[PBEsol] WMoTe4, sheet, +1% biaxial strain in its plane: mean distance to the nearest neighbour = 2.714 Å, height between the outermost atoms = 3.590 Å, shortest distance from Te to its first shell of neighbours = 2.713 Å, longest distance from Te to its first shell of neighbours = 2.718 Å
[PBEsol] CdZnTe2 (P-4m2), -2.4% biaxial strain in the (110) plane: volume = 30 Å³/atom
[LDA] BaPbSn2O6 (P4/mmm, no. 123): density = 8.345 g/cm³, mean distance to the nearest neighbour = 2.198 Å, lattice constant a = 4.072 Å, lattice constant c = 8.135 Å, mean distance from the Sn site to its 6 nearest neighbours = 2.035 Å
[LAK] VO2(R): magnetic moment = 0.3 μB/atom
[PBE] PtPdIn2 (C2/m), on the lattice of PtPdCd2: density of states within about 0.2 eV of the Fermi level = 0.307 states/eV per atom, mean Fermi velocity = 9.149 10⁵ m/s
[HSE06] half-Heusler HfCoBi: calculated band gap = 1.2 eV
[PBE] SnHfSiO6 (P2, no. 3), biaxial ε∥ = -1%, (001) plane: longest distance from Hf to its first shell of neighbours = 1.940 Å, strain normal to the (001) plane = 1.158 %
[PBE] Sr2Br3I (P-6m2, no. 187), biaxial ε∥ = +2.25%, (10-10) plane: calculated band gap = 3.1 eV
[PBEsol] GeSi3O8 (P3, no. 143), biaxial ε∥ = +1.2%, (0001) plane: strain normal to the (0001) plane = -0.284 %
[LDA] Rb5AgTe3 (P-62m), at 2 GPa: hole mass (harmonic mean over directions) = 1.130 m_e
[PET-OMat-S (machine-learned potential)] Ga3As3N8 (Pm): shear modulus (Hill average) = 57.94 GPa, Young's modulus (Hill average) = 143.1 GPa
[PBE0@PBE] 6H-SiC (P63mc, no. 186), initial structure: P63mc, variant 2: calculated band gap = 3.6 eV [measured: band gap 2.9 eV (6H)]